Simulation summary

We ran r2SCAN meta-GGA on the (100) surface of Mg7Pd2Ga2 (C2/m) and found that its surface energy σ is 0.8 J m⁻².

When a FeCoAl₂(101) slab (P4/mmm, No. 123) is calculated with r2SCAN meta-GGA, the surface energy σ is 2.4 J m⁻².

When a LiGeSbTe₃(10-13) slab (P3m1, No. 156) is calculated with r2SCAN meta-GGA, the surface energy σ is 0.2 J m⁻².

When a ScHf₅N₆(131) slab (C2/m, No. 12) is calculated with r2SCAN meta-GGA, the surface energy σ is 1.7 J m⁻².

When a Sc₃V₂Si₃(10-12) slab (P6₃/mcm, No. 193) is calculated with r2SCAN meta-GGA, the surface energy σ is 1.8 J m⁻².

We ran r2SCAN meta-GGA on an In₅Ge(110) slab (Cmmm, No. 65) (remark: perhaps lowered by a distortion) and found that its surface energy σ is 0.4 J m⁻².

When the (111) surface of Heusler Au2ZrIn (Fm-3m) is calculated with GGA-PBEsol, the surface energy σ is 1.1 J m⁻².

When a BeCdGe₂P₄(001) slab (I-42m, No. 121) is calculated with r2SCAN meta-GGA, the surface energy σ is 1.0 J m⁻².